Calculated properties

Rb2Co2NiS4 (Fmmm, no. 69), Fe dopant on a Ni site (FeNi), 1 in 4; r²SCAN+rVV10; cell spin magnetic moment: 10 Bohr magnetons; maximum spin magnetic moment on a single atom: 2.173 Bohr magnetons
rutile SnO2 (P42/mnm), Li substituting for Sn, 1 in 8; r2SCAN (remark: doubtful); cell spin magnetic moment: 3 Bohr magnetons; maximum spin magnetic moment on a single atom: 0.408 Bohr magnetons